Computed values

When the reaction In-O + HF → In-F + H-O of one molecule with one In-O bond in In₂O₃ in the amorphous state (single site chosen for a low-energy product: bond length 2.05 Å, In under attack bound to 5 O, departing O bound to 3 In with angles of 100° and 141° to that bond) is calculated with r2SCAN+rVV10 (remark: a learned potential made the glass; other bonds change too; the molecule falls apart with no barrier; the attacked bond doesn't fully break), the ΔZPE of reaction (vs. free molecule + bare glass) is 0.09 eV.

We ran PBEsol ΔSCF on r2SCAN+rVV10 geometries on an N atom (in Cl2H2HfN; bonded to 2 H and Hf; accepting an H bond from O) of the adsorbed product of the step O-HfCl3* + NH3 → O-HfCl2(NH2)* + HCl (earlier: HfCl4 binds at O-H and loses Cl as HCl) on (101) face of alpha-cristobalite SiO₂ carrying 4.9 hydroxyls per square nanometre as single silanols (at a coverage of 0.61/nm²) (remark: not checked against measurements; the product may have lower forms) and found that its N 1s BE shift from N with 3 bonded H neighbors in NH₃ vapor is -1.58 eV.